Computed values

crystal; symmetry; case; theory; remark; result
NiAl; Pm-3m, No. 221; surface step running in the [010] direction on the (100) facet with aluminum termination, unreconstructed single-layer step, vicinal (301) surface, terrace width 8.6 Å, most stable edge termination in PBEsol at mid-range chemical potentials, lowest-coordinated atom 8-fold Al, deficit of 0.5 Al atoms per period relative to bulk plus terraces; GGA-PBEsol; such dipoles came out smaller than the few measured ones; step-induced dipole moment μ per edge repeat (μ > 0 lowers the work function) -0.161 D
AlMe2(OiPr) adsorbed on Si(110), with one H on each top Si atom; -; intact molecule, surface coverage 0.80 nm^-2; r2SCAN+rVV10; -; "sum of the net atomic Bader charges over the adsorbate -0.01 e; VL shift upon adsorption 0.17 eV"
Rh2Si; Pnma; stoichiometric crystal; PBEsol + transition-state theory with r2SCAN vibrations; "the same calculation in r2SCAN missed its lab check on diffusion in compounds; a lower path may exist"; "E_a of the net-transport (non-tracer) diffusivity of Si along a at 300 °C 4.48 eV; log₁₀ of the a-axis Si diffusivity for net mass transport (not the tracer diffusivity) in cm²/s at 100 °C -60.0; log₁₀ of the a-axis Si diffusivity for net mass transport (not the tracer diffusivity) in cm²/s at 300 °C -39.0; log₁₀ of the a-axis Si diffusivity for net mass transport (not the tracer diffusivity) in cm²/s at 400 °C -33.1"
amorphous In-Ga-Zn oxide (In:Ga:Zn = 1:3:6); -; "Zn atom (bonded to 5 O; 3.62 Å from the defect) at an O vacancy holding one H (charge +1; as H on metal; the missing O was bonded to 1 In, 1 Ga and 2 Zn; nearest metals Ga at 1.9 Å, Zn at 2.0 Å, Zn at 2.4 Å, In at 2.8 Å and Zn at 3.6 Å)"; r²SCAN; "such values missed their lab check; a learned potential made the glass"; "C_Q (e²qQ/h) of ⁶⁷Zn 17.1 MHz; quadrupolar asymmetry 0.18"
polar orthorhombic ZrO2 containing Sn on 3.12% of cation sites and uncompensated V_O on 1.56% of O sites; -; zero stress, single Zr31SnO63 SQS, homogeneous polarization switching via the tetragonal phase; r²SCAN; not checked against measurements; "polarization switching barrier 38.1 meV per formula unit; E_reversed − E_initial (dopants fixed in place) 27.1 meV per formula unit; half the switched polarization along c 46.2 μC/cm²"
gaseous MoF2(OH)⁺; -; triplet, cation of: difluoro(hydroxo)molybdenum; B2GP-PLYP-D3(BJ)//ωB97X-D3(BJ); the singlet is spin-contaminated, so the true gap is probably about twice this; S–T gap E_singlet − E_triplet (without ZPVE) 0.31 eV
gas-phase reaction Si(SiMe3)Cl3 → SiCl3 + SiMe3; -; -; a collision-limit estimate on ωB97M-V//PBE0-D3(BJ); not checked against measurements; "log10(k∞,max/s⁻¹) at 200 °C -19.6; log10(k∞,max/s⁻¹) at 300 °C -12.8; log10(k∞,max/s⁻¹) at 400 °C -7.9"
wurtzite AlN with Sc on 50% of the cation sites; -; (0001) film at -3% biaxial strain, one quasi-random Al24Sc24N48 cell, single domain; r2SCAN+rVV10; -; "e33^clamped-ion -0.65 C m⁻²; e33^int 3.04 C m⁻²; C33 at fixed internal atomic coordinates 344 GPa"
Br/Ge(100), coverage 7.8 Br nm⁻², adsorbed on the clean p(2×2) buckled-dimer reconstruction; -; reaction 1/2 Br2(g) → Br(surface), in-plane supercell area: 1.28 nm2; HSE06//r2SCAN+rVV10; "r2SCAN+rVV10 missed its lab check on metals; a rebuilt layer, which a real surface needn't reach"; "average reaction energy from zero to this coverage -1.44 eV; average reaction energy from 6.2 per nm² to this coverage -0.14 eV"
ionization of [Sb(C2H4NO2)(OH)2(H2O)] in water to its conjugate base [Sb(C2H4NO2)(OH)3]⁻ and H⁺; -; ligand, in any protonation state: glycinate; LC-ωPBE-D3(BJ)/SMD//B3LYP-D4 with no outer waters and a literature proton hydration energy; "the same calculation in ωB97M-V/SMD missed its lab check; the method's mean absolute error on like measurements is 4.1 log units"; pKa value at 25 °C 10.7
pristine (001) facet of C54-type TiSi2; -; "surface Ti atom (bonded to H and 8 Si, and to Si of the adsorbate; 0.1 Å below the adsorbate-free surface's top heavy atom; one of 2 alike) beside reacted Si2H6 (split into 2 × SiH3 (on Si and Ti)), at a coverage of 0.64/nm²"; r2SCAN on r2SCAN+rVV10 geometries; "the thin slab distorts; the surface is metastable, as it has a lower form; other products may be lower"; "net Bader charge of the titanium atom in the ground state 1.22 e; Ti Bader charge (core-hole state, incl. hole charge) 0.81 e; peak-to-peak variation of the initial-state titanium 2p3/2 shift among like atoms 0.32 eV"
Al; Fm-3m, No. 225; S(i) defect; r²SCAN; "not checked against measurements; may not be converged with the cell's size"; formation energy above that of the most favorable S site 1.19 eV
a free-standing (111) film of 3 cation layers cut from polar orthorhombic (Pca21) HfO2; -; polar axis c, with 1 × (OH⁻ added on the positive face and H⁺ added on the negative face) per 45 Å² cell; r2SCAN+rVV10; not checked against measurements; "average bond distance in metal layer 1 counting from the positively polarised surface 2.135 Å; average bond distance in metal layer 2 counting from the positively polarised surface 2.130 Å; average bond distance in metal layer 3 counting from the positively polarised surface 2.111 Å"
(101)-oriented α-cristobalite SiO2 with a single-silanol surface concentration of 4.9 × 10¹⁴ cm⁻²; -; "surface O atom (bonded to Si, and to Hf of the adsorbate; 0.3 Å below the adsorbate-free surface's top heavy atom) beside the adsorbed product of the step O-Hf(C5H5)(NMe2)2* + HCOOH → O-Hf(C5H5)(NMe2)(O2CH)* + HNMe2 (earlier: HfCp(NMe2)3 binds at O-H and loses NMe2 as HNMe2), at a coverage of 0.61/nm²"; r2SCAN+rVV10; the product may have lower forms; "bond length d(O-Si) 1.59 Å; surface–adsorbate O–Hf bond length 1.98 Å"
polar orthorhombic HfO2 (Pca2₁) with N on 3.12% of anion sites, charge-compensated by vacancies on 1.56% of O sites; -; (111) film, biaxial misfit strain 0%, Hf32O61N2 computational cell; LDA; not checked against measurements; computed E_g (counting any defect levels) 3.38 eV
InGaZnO4 (amorphous, quench rate = 270 K/ps); -; "O atom (bonded to 2 In and 1 Ga; 3.19 Å from the defect) at an O vacancy (charge +2; the missing O was bonded to 2 In, 1 Ga and 1 Zn; nearest metals In at 2.3 Å, Zn at 2.5 Å, In at 3.0 Å, Ga at 3.3 Å and Ga at 3.4 Å)"; LAK on r2SCAN geometries; "such values missed their lab check; a learned potential made the glass; includes a lasting rearrangement of the glass"; ¹⁷O QCC (C_Q) 5.40 MHz
Ge-substituted Pca2₁ ZrO2, 6.25% of cation sites; -; (001) film, +1% biaxial strain, Zr30Ge2O64 SQS cell, homogeneous polarization switching via Pbcm with O crossing the cation planes; HSE06 on r2SCAN+rVV10 geometries; not checked against measurements; polarization switching barrier 215.6 meV per formula unit
(0001) face of beta-Si3N4 carrying 6.0 NH2 sites and 6.0 NH sites per nm²; -; band of the scissor of NH2 bonded to Si (3 modes per cell) at the reacting site after the step N-H* + Hf(NEtMe)4 → N-Hf(NEtMe)3* + HNEtMe, slab model with a cell area of 1.5 nm²; rev-vdW-DF2; "such values missed their lab check in r2SCAN+rVV10; the product may have lower forms"; intensity-weighted average harmonic wavenumber 1498 cm-1
Ba3Pt4Al4; Cmcm, No. 63; geometry optimized at the r²SCAN level, axis convention b < a < c; HSE06; -; v_F (Fermi-surface average) 4.58 ×10⁵ m/s
gas-phase dissociation GeF(dmamp) → Ge(dmamp) + F; -; dmamp: 1-dimethylamino-2-methyl-2-propoxo; B2GP-PLYP-D3(BJ)//ωB97X-D3(BJ); not checked against measurements; ΔE_diss(0 K) 5.72 eV
Zr(NEtMe)4 adsorbed on bare MgO(100); -; intact molecule, surface coverage 0.71 nm^-2; RPBE-D3//r2SCAN+rVV10; not checked against measurements; adsorption energy E_ads (negative = exothermic) -2.13 eV
HfO2/SiO2 on Si(110); -; "O atom (bonded to 2 Si at 1.60 to 1.69 Å with an angle of 140°; 3.3 Å from the defect's centre; 0.7 Å into the amorphous SiO2 from the Si/SiO2 interface at the channel's upper face) at a Si dangling bond (backed by three Si, a centre of the Pb family) (charge -1; 0.4 Å into the Si from the Si/SiO2 interface at the channel's upper face) in a stack"; r2SCAN ΔSCF on HSE06 geometries; "atoms' shifts narrowly missed their lab check; one small model of the interface"; O 1s core-level shift relative to the same atom in the defect-free structure -0.46 eV
gaseous dmp⁺; -; rearranged, cation of: 3-dimethylaminopropyl radical; ωB97M-V//ωB97X-D3(BJ); -; ground-state spin multiplicity (2S + 1) 1
ordered Hf0.5Zr0.5O2; Pc, No. 7; (Al(Zr)–N(O)) defect complex, ordered alloy, ground-state structure in each charge state; DD-r2SCAN; not checked against measurements; "transition level (1+/1−) above E_v 2.69 eV; pressure coefficient of ε(+1/-1) − E_V -7 meV/GPa; ∂(E_CBM − ε(+1/-1))/∂P 20 meV/GPa"
pseudomorphic niobium on a bare TiN (100) surface; -; -; RPBE; the same calculation in r2SCAN+rVV10 missed its lab check on wetting; "ΔE per atom for adding monolayer 1 from unstrained bulk metal (< 0 for wetting) 0.80 eV; film growth energy per atom for monolayer 2, referenced to the relaxed bulk metal 0.14 eV; film growth energy per atom for monolayer 3, referenced to the relaxed bulk metal 0.22 eV; Δγ for the first monolayer, bulk-metal reference 1.44 J m-2; energy released per atom on forming the first monolayer from free gas-phase atoms (positive if exothermic) 5.59 eV"
interstitial C near the interfaces of SiO2 on 4H-SiC(0001) and (000-1); -; 0.6 Å into the amorphous SiO2 from interface 2, the C face, (000-1), of 4H-SiC against SiO2, bonded to 1 C + 2 O at charge +2, bonded to 1 C + 1 H + 1 O + 1 Si at charge -2; HSE06; "one site in one model; one charge is only metastable; includes a wider rearrangement of the stack; this method missed its lab check"; "thermodynamic charge-state transition energy (+1/0) measured from the valence band top of 4H-SiC -0.02 eV; +1/0 defect level measured down from the conduction-band bottom of 4H-SiC 3.16 eV; E(+1/0) − E_V, with E_V of amorphous SiO2 2.30 eV; E_c − E(+1/0), amorphous SiO2 5.17 eV; thermodynamic charge-state transition energy (0/-1) measured from the valence band top of 4H-SiC 3.60 eV; 0/-1 defect level measured down from the conduction-band bottom of 4H-SiC -0.47 eV"
clean (100) surface of TiC; -; HfCl4 adsorbed, 1.21 nm² periodic slab model; RPBE//r2SCAN+rVV10; not checked against measurements; adsorption energy for molecular (undissociated) adsorption, negative if favorable -0.77 eV
AlB2-type MgB2; P6/mmm; -; r2SCAN + Boltzmann transport; this method missed its lab check; "phonon-limited electrical resistivity along a at 373 K 10.2 uOhm cm; ρ_c(373 K), phonon-limited 9.50 uOhm cm; direction-averaged phonon-limited resistivity at 373 K 9.94 uOhm cm"
EtOH adsorbed on amorphous Al2O3 with 7.2 OH per nm²; -; intact molecule, surface coverage 0.90 nm^-2; ωB97M-V//r2SCAN+rVV10; "not checked against measurements; one small patch, and a learned potential made the glass; the surface is metastable, as it has a lower form"; adsorption energy E_ads (negative = exothermic) -1.18 eV
Si3≡Si• dangling bond near the SiO2/Si(001) interface; -; 0.7 Å into the Si from interface 2, total charge 0, reaction: Si• + H2 → Si-H + H; HSE06; "one path at one site in one model; the released atom ends up bonded, not free; an end point may not be fully relaxed; more than one step, with one saddle converged; this method missed its lab check"; TS energy referenced to the separated reactants, neutral dangling bond and gas-phase H2 1.22 eV
LiNbO3-type LiTaO3; -; La(Ta) defect, chemical potentials referenced to the elemental phases; r2SCAN with HSE06 band edges; "not converged with the cell's size; not checked against measurements"; "formation energy with the Fermi level at midgap 2.92 eV; ground-state defect charge for E_F − E_V = E_g/2 -2 e"
zinc-blende Ge0.5Si0.5; -; Be(Ge) defect, modeled as ordered, charge state q = -2; PBEsol (partly with r2SCAN force constants) + T-matrix; "not checked against measurements; from a small supercell, whose images affect the defect strongly; the real, disordered material conducts heat much less well"; phonon-scattering resonance frequency f_res 4.4 THz